Simulation summary

Formula; Case; Theory; Remark; Result
freestanding SnO₂ thin film with (001) surfaces and 10 cation layers derived from the orthorhombic α-PbO₂-type structure (Pbcn); indexed on a 4.7 × 5.7 × 5.2 Å cell, bare; r²SCAN+rVV10; "the same calculation in HSE06 missed its lab check; the k-mesh can miss a band edge"; mean bulk-based ionization potential (IP) of the top and bottom surfaces 8.27 eV
free-standing Hf₀.₅Zr₀.₅O₂ slab (parent phase: monoclinic P21/c, orientation: (1̄11), cation layers: 6); Hf and Zr in alternate planes, bare, doped with 1 Ba for Hf and 1 O vacancy per 44 Å² cell, dopants in the middle layers; r²SCAN+rVV10; "not checked against measurements; the k-mesh can miss a band edge"; "depth of the valence band maximum below the higher of the two surface vacuum levels 6.90 eV; IP (surface with the lower vacuum level) 6.64 eV; electron affinity of the surface with the higher vacuum level 3.16 eV; electron affinity of the surface with the lower vacuum level 2.90 eV; theoretical E_gap (counting any surface states) 3.74 eV"
isolated ZnO(101̄0) slab of 6 cation planes built from the P6_3mc wurtzite phase; 2×1 cell, bare, doped with 1 Mg for Zn per 34 Å² cell, dopants in the middle layers; one-shot HSE06 on r²SCAN+rVV10 orbitals and geometries; "not checked against measurements; the k-mesh can miss a band edge"; "E_vac − E_VBM averaged over both surfaces 7.00 eV; depth of the conduction band minimum below the vacuum level, averaged over both faces 4.46 eV; theoretical E_gap (counting any surface states) 2.53 eV"
a free-standing (001) film of 6 cation layers cut from polar orthorhombic (Pca21) ZrO2; polar axis c, 1×2 cell, with 2 × (OH⁻ added on the positive face and H⁺ added on the negative face), doped with 1 Sn for Zr per 53 Å² cell, dopants in the outermost cation layer at the polarization's positive face; one-shot HSE06 on r²SCAN+rVV10 orbitals and geometries; "not checked against measurements; sensitive to the arrangement of H; the k-mesh can miss a band edge"; "surface ionization energy at the positive end of the polarization 7.58 eV; ionization potential of the negatively polarized surface 6.66 eV; electron affinity E_vac − E_C on the side with positive bound polarization charge 3.08 eV; electron affinity of the negative polar surface 2.16 eV; theoretical E_gap (counting any surface states) 4.50 eV"
unsupported (001) nanosheet comprising 3 cationic layers of orthorhombic Pca21-ZrO₂; polar axis c, bare; one-shot HSE06 on r²SCAN+rVV10 orbitals and geometries; "not checked against measurements; it may have no barrier to the lower form; only metastable; the k-mesh can miss a band edge"; "surface ionization energy at the positive end of the polarization 5.77 eV; ionization potential of the negatively polarized surface 8.02 eV; electron affinity E_vac − E_C on the side with positive bound polarization charge 2.00 eV; electron affinity of the negative polar surface 4.25 eV; theoretical E_gap (counting any surface states) 3.77 eV"
unsupported (011) nanosheet comprising 8 cationic layers of orthorhombic Pca21-HfO₂; polar axis c, 1×2 cell, with 1 × (OH⁻ added on the positive face and H⁺ added on the negative face) per 74 Å² cell; r²SCAN+rVV10; "not checked against measurements; sensitive to the arrangement of H; the k-mesh can miss a band edge"; "surface ionization energy at the positive end of the polarization 6.20 eV; ionization potential of the negatively polarized surface 6.58 eV; theoretical E_gap (counting any surface states) 3.96 eV"
free-standing HfO₂ slab (parent phase: monoclinic P21/c, orientation: (1̄11), cation layers: 6); bare, doped with 1 Mg for Hf and 1 O vacancy per 44 Å² cell, dopants in the second cation layer; one-shot HSE06 on r²SCAN+rVV10 orbitals and geometries; "not checked against measurements; includes a move of the O vacancy to the surface; the k-mesh can miss a band edge"; "IE (dopant-side face) 6.84 eV; electron affinity of the surface near the dopants 1.70 eV"
free-standing HfO₂ slab (parent phase: monoclinic P21/c, orientation: (001), cation layers: 6); 2×1 cell, bare, doped with 1 Ce for Hf per 53 Å² cell, dopants in the second cation layer; r²SCAN+rVV10; "not checked against measurements; the k-mesh can miss a band edge"; "IE (dopant-side face) 7.38 eV; ionization potential on the side away from the dopants 7.40 eV; electron affinity of the surface near the dopants 5.46 eV; depth of the conduction band minimum below the vacuum level of the far face 5.48 eV; theoretical E_gap (counting any surface states) 1.92 eV"
free-standing HfO₂ slab (parent phase: monoclinic P21/c, orientation: (111), cation layers: 6); bare, doped with 1 Ti for Hf per 49 Å² cell, dopants in the outermost cation layer; one-shot HSE06 on r²SCAN+rVV10 orbitals and geometries; "not checked against measurements; the k-mesh can miss a band edge"; "IE (dopant-side face) 8.19 eV; ionization potential on the side away from the dopants 7.93 eV; electron affinity of the surface near the dopants 2.83 eV; depth of the conduction band minimum below the vacuum level of the far face 2.58 eV; theoretical E_gap (counting any surface states) 5.35 eV"
free-standing (101̄1) film of 6 cation layers cut from hexagonal (P-3m1) La₂O₃; indexed on a 3.9 × 3.9 × 6.1 Å cell, 2×1 cell, with 3 HF taken up on each face per 55 Å² cell; one-shot HSE06 on r²SCAN+rVV10 orbitals and geometries; "not checked against measurements; sensitive to the arrangement of H; the k-mesh can miss a band edge"; "E_vac − E_VBM averaged over both surfaces 6.96 eV; depth of the conduction band minimum below the vacuum level, averaged over both faces 1.40 eV; theoretical E_gap (counting any surface states) 5.56 eV"
substrate-free ultrathin film of anatase-type TiO₂ (parent space group I41/amd, (101) orientation, 6 cation layers); 2×1 cell, bare, doped with 2 Lu for Ti and 1 O vacancy per 39 Å² cell, dopants in the second cation layer; r²SCAN+rVV10; "not checked against measurements; the k-mesh can miss a band edge; 4f levels left out"; "IE (dopant-side face) 7.34 eV; ionization potential on the side away from the dopants 7.69 eV; electron affinity of the surface near the dopants 4.59 eV; depth of the conduction band minimum below the vacuum level of the far face 4.94 eV; theoretical E_gap (counting any surface states) 2.75 eV"
a free-standing (0001) film of 7 cation layers cut from α (corundum, R-3c) Al2O3; indexed on a 4.8 × 4.8 × 13.0 Å cell, 2×2 cell, bare, doped with 1 La for Al per 78 Å² cell, dopants in the outermost cation layer; one-shot HSE06 on r²SCAN+rVV10 orbitals and geometries; "not checked against measurements; the k-mesh can miss a band edge"; "IE (dopant-side face) 5.83 eV; ionization potential on the side away from the dopants 7.27 eV"
isolated slab of 6 cation layers cut parallel to the (001) plane of β-Ga₂O₃ (space group C2/m); indexed on a 12.2 × 3.0 × 5.8 Å cell, at -2% biaxial strain, bare; r²SCAN+rVV10; "the same calculation in HSE06 missed its lab check; the k-mesh can miss a band edge"; mean bulk-based ionization potential (IP) of the top and bottom surfaces 9.84 eV
freestanding (101)-oriented tetragonal ZrO₂ (P42/nmc) thin film with a thickness of 6 cation layers; indexed on a 3.6 × 3.6 × 5.2 Å cell, bare, doped with 1 La for Zr and 1 F for O per 45 Å² cell, dopants in the outermost cation layer; r²SCAN+rVV10; "not checked against measurements; the k-mesh can miss a band edge"; "IE (dopant-side face) 6.72 eV; ionization potential on the side away from the dopants 7.15 eV; electron affinity of the surface near the dopants 2.48 eV; depth of the conduction band minimum below the vacuum level of the far face 2.91 eV; theoretical E_gap (counting any surface states) 4.24 eV"
a free-standing (211) film of 5 cation layers cut from antipolar orthorhombic (Pbca) Hf0.5Zr0.5O2; indexed on a 10.0 × 5.2 × 5.1 Å cell, Hf and Zr in alternate planes, at -1.5% biaxial strain, bare; one-shot HSE06 on r²SCAN+rVV10 orbitals and geometries; "not checked against measurements; the k-mesh can miss a band edge"; "depth of the valence band maximum below the higher of the two surface vacuum levels 7.93 eV; IP (surface with the lower vacuum level) 7.87 eV; electron affinity of the surface with the higher vacuum level 2.64 eV; electron affinity of the surface with the lower vacuum level 2.58 eV; theoretical E_gap (counting any surface states) 5.29 eV"
free-standing ZrO₂ slab (parent phase: monoclinic P21/c, orientation: (1̄11), cation layers: 6); with 2 H2O taken up on each face, doped with 1 Al for Zr and 1 interstitial H per 44 Å² cell, dopants in the middle layers; r²SCAN+rVV10; "not checked against measurements; sensitive to the arrangement of H; the k-mesh can miss a band edge"; "depth of the valence band maximum below the higher of the two surface vacuum levels 6.61 eV; IP (surface with the lower vacuum level) 6.37 eV; electron affinity of the surface with the higher vacuum level 2.48 eV; electron affinity of the surface with the lower vacuum level 2.23 eV; theoretical E_gap (counting any surface states) 4.14 eV"
a free-standing (110) film of 4 cation layers cut from rutile (P42/mnm) GeO2; 2×1 cell, with 2 NH3 taken up on each face per 36 Å² cell; r²SCAN+rVV10; "the same calculation in HSE06 missed its lab check; sensitive to the arrangement of H; the k-mesh can miss a band edge"; mean bulk-based ionization potential (IP) of the top and bottom surfaces 5.86 eV
a free-standing (001) film of 6 cation layers cut from monoclinic (P21/c) Hf0.5Zr0.5O2; Hf and Zr in alternate planes, 2×1 cell, bare, doped with 2 Nd for Hf and 1 O vacancy per 53 Å² cell, dopants in the second cation layer at the face with the lower vacuum level before doping; r²SCAN+rVV10; "not checked against measurements; the doped film is only metastable; includes a move of the O vacancy to the surface; the k-mesh can miss a band edge; 4f levels left out"; "ionisation potential at the surface with the higher vacuum level before doping 7.98 eV; IE at the face with the lower vacuum level in the undoped film 6.15 eV; electron affinity of the surface that had the higher vacuum level before doping 4.25 eV; EA, face with the lower undoped vacuum level 2.42 eV; theoretical E_gap (counting any surface states) 3.72 eV"
free-standing ZrO₂ slab (parent phase: monoclinic P21/c, orientation: (001), cation layers: 6); 2×1 cell, bare, doped with 2 Ga for Zr and 1 O vacancy per 54 Å² cell, dopants in the outermost cation layer; one-shot HSE06 on r²SCAN+rVV10 orbitals and geometries; "not checked against measurements; the k-mesh can miss a band edge"; "IE (dopant-side face) 8.67 eV; ionization potential on the side away from the dopants 8.70 eV; electron affinity of the surface near the dopants 3.40 eV; depth of the conduction band minimum below the vacuum level of the far face 3.43 eV; theoretical E_gap (counting any surface states) 5.27 eV"
freestanding (101)-oriented tetragonal ZrO₂ (P42/nmc) thin film with a thickness of 6 cation layers; indexed on a 3.6 × 3.6 × 5.2 Å cell, with 2 H2O taken up on each face, doped with 1 Sr for Zr and 1 O vacancy per 45 Å² cell, dopants in the outermost cation layer; one-shot HSE06 on r²SCAN+rVV10 orbitals and geometries; "not checked against measurements; sensitive to the arrangement of H; the k-mesh can miss a band edge"; "IE (dopant-side face) 6.53 eV; ionization potential on the side away from the dopants 7.67 eV; electron affinity of the surface near the dopants 0.67 eV; depth of the conduction band minimum below the vacuum level of the far face 1.81 eV; theoretical E_gap (counting any surface states) 5.86 eV"
unsupported (001) nanosheet comprising 6 cationic layers of orthorhombic Pca21-Hf₀.₅Zr₀.₅O₂; polar axis c, Hf and Zr in alternate planes, 1×2 cell, with 2 × (OH⁻ added on the positive face and H⁺ added on the negative face), doped with 2 Sm for Hf and 1 O vacancy per 53 Å² cell, dopants in the outermost cation layer at the polarization's positive face; r²SCAN+rVV10; "not checked against measurements; includes a lasting rearrangement of the host; sensitive to the arrangement of H; the k-mesh can miss a band edge; 4f levels left out"; "surface ionization energy at the positive end of the polarization 6.24 eV; ionization potential of the negatively polarized surface 5.55 eV; electron affinity E_vac − E_C on the side with positive bound polarization charge 2.37 eV; electron affinity of the negative polar surface 1.68 eV; theoretical E_gap (counting any surface states) 3.87 eV"
a free-standing (101) film of 6 cation layers cut from tetragonal (P42/nmc) Hf0.5Zr0.5O2; indexed on a 3.6 × 3.6 × 5.2 Å cell, Hf and Zr in alternate planes, bare, doped with 2 Ga for Hf and 1 O vacancy per 45 Å² cell, dopants in the middle layers; r²SCAN+rVV10; "not checked against measurements; the doped film is only metastable; the k-mesh can miss a band edge"; "depth of the valence band maximum below the higher of the two surface vacuum levels 7.12 eV; IP (surface with the lower vacuum level) 7.03 eV; electron affinity of the surface with the higher vacuum level 3.32 eV; electron affinity of the surface with the lower vacuum level 3.22 eV; theoretical E_gap (counting any surface states) 3.80 eV"
freestanding (110)-oriented rutile TiO₂ (P42/mnm) film 6 cation layers thick; 2×1 cell, bare, doped with 1 Ca for Ti and 1 O vacancy per 38 Å² cell, dopants in the middle layers; one-shot HSE06 on r²SCAN+rVV10 orbitals and geometries; "not checked against measurements; the k-mesh can miss a band edge"; "depth of the valence band maximum below the higher of the two surface vacuum levels 8.46 eV; IP (surface with the lower vacuum level) 8.08 eV"
free-standing HfO₂ slab (parent phase: monoclinic P21/c, orientation: (001), cation layers: 6); 2×1 cell, bare, doped with 2 Sm for Hf and 1 O vacancy per 53 Å² cell, dopants in the outermost cation layer; r²SCAN+rVV10; "not checked against measurements; includes a lasting rearrangement of the host; the k-mesh can miss a band edge; 4f levels left out"; "IE (dopant-side face) 6.01 eV; ionization potential on the side away from the dopants 7.39 eV; electron affinity of the surface near the dopants 2.01 eV; depth of the conduction band minimum below the vacuum level of the far face 3.39 eV; theoretical E_gap (counting any surface states) 4.00 eV"
unsupported (100) nanosheet comprising 6 cationic layers of orthorhombic Pca21-HfO₂; polar axis c, 1×2 cell, bare, doped with 2 In for Hf and 1 O vacancy per 51 Å² cell, dopants in the second cation layer; r²SCAN+rVV10; "not checked against measurements; the k-mesh can miss a band edge"; "IE (dopant-side face) 7.31 eV; ionization potential on the side away from the dopants 7.67 eV; electron affinity of the surface near the dopants 3.97 eV; depth of the conduction band minimum below the vacuum level of the far face 4.34 eV; theoretical E_gap (counting any surface states) 3.33 eV"
freestanding (101)-oriented tetragonal ZrO₂ (P42/nmc) thin film with a thickness of 6 cation layers; indexed on a 3.6 × 3.6 × 5.2 Å cell, bare, doped with 2 Dy for Zr and 1 O vacancy per 45 Å² cell, dopants in the middle layers; one-shot HSE06 on r²SCAN+rVV10 orbitals and geometries; "not checked against measurements; the doped film is only metastable; the k-mesh can miss a band edge; 4f levels left out"; "depth of the valence band maximum below the higher of the two surface vacuum levels 7.88 eV; IP (surface with the lower vacuum level) 7.84 eV; electron affinity of the surface with the higher vacuum level 2.40 eV; electron affinity of the surface with the lower vacuum level 2.36 eV; theoretical E_gap (counting any surface states) 5.48 eV"
a free-standing (101) film of 6 cation layers cut from anatase (I41/amd) TiO2; 2×1 cell, bare, doped with 1 La for Ti and 1 interstitial H per 39 Å² cell, dopants in the middle layers; r²SCAN+rVV10; "not checked against measurements; the k-mesh can miss a band edge"; "depth of the valence band maximum below the higher of the two surface vacuum levels 7.62 eV; IP (surface with the lower vacuum level) 7.50 eV; electron affinity of the surface with the higher vacuum level 4.92 eV; electron affinity of the surface with the lower vacuum level 4.80 eV; theoretical E_gap (counting any surface states) 2.70 eV"
freestanding (110)-oriented rutile TiO₂ (P42/mnm) film 4 cation layers thick; 2×1 cell, with 1 × (O replaced by 2 Cl) on each face per 38 Å² cell; HSE06 on r²SCAN+rVV10 geometries; "not checked against measurements; the k-mesh can miss a band edge"; "E_vac − E_VBM averaged over both surfaces 9.04 eV; depth of the conduction band minimum below the vacuum level, averaged over both faces 5.45 eV; theoretical E_gap (counting any surface states) 3.59 eV"
free-standing ZrO₂ slab (parent phase: monoclinic P21/c, orientation: (1̄11), cation layers: 6); bare, doped with 1 Nb for Zr and 1 N for O per 44 Å² cell, dopants in the second cation layer; one-shot HSE06 on r²SCAN+rVV10 orbitals and geometries; "not checked against measurements; the k-mesh can miss a band edge"; "IE (dopant-side face) 7.55 eV; ionization potential on the side away from the dopants 7.42 eV; electron affinity of the surface near the dopants 2.93 eV; depth of the conduction band minimum below the vacuum level of the far face 2.79 eV; theoretical E_gap (counting any surface states) 4.62 eV"
unsupported (111) nanosheet comprising 6 cationic layers of orthorhombic Pca21-HfO₂; polar axis c, with 1 × (OH⁻ added on the positive face and H⁺ added on the negative face), doped with 1 Al for Hf and 1 interstitial H per 45 Å² cell, dopants in the outermost cation layer at the polarization's negative face; r²SCAN+rVV10; "not checked against measurements; includes a lasting rearrangement of the host; sensitive to the arrangement of H; the k-mesh can miss a band edge"; "surface ionization energy at the positive end of the polarization 6.51 eV; ionization potential of the negatively polarized surface 6.71 eV; electron affinity E_vac − E_C on the side with positive bound polarization charge 2.20 eV; electron affinity of the negative polar surface 2.40 eV; theoretical E_gap (counting any surface states) 4.31 eV"
unsupported (100) nanosheet comprising 6 cationic layers of orthorhombic Pca21-HfO₂; polar axis c, 1×2 cell, bare, doped with 1 Be for Hf and 1 O vacancy per 51 Å² cell, dopants in the second cation layer; one-shot HSE06 on r²SCAN+rVV10 orbitals and geometries; "not checked against measurements; the k-mesh can miss a band edge"; "IE (dopant-side face) 8.64 eV; ionization potential on the side away from the dopants 8.45 eV; electron affinity of the surface near the dopants 3.08 eV; depth of the conduction band minimum below the vacuum level of the far face 2.89 eV; theoretical E_gap (counting any surface states) 5.56 eV"
free-standing Hf₀.₅Zr₀.₅O₂ slab (parent phase: monoclinic P21/c, orientation: (111), cation layers: 6); Hf and Zr in alternate planes, bare, doped with 2 La for Hf and 1 O vacancy per 49 Å² cell, dopants in the outermost cation layer; r²SCAN+rVV10; "not checked against measurements; the k-mesh can miss a band edge"; "IE (dopant-side face) 6.46 eV; ionization potential on the side away from the dopants 7.07 eV; electron affinity of the surface near the dopants 2.25 eV; depth of the conduction band minimum below the vacuum level of the far face 2.86 eV; theoretical E_gap (counting any surface states) 4.21 eV"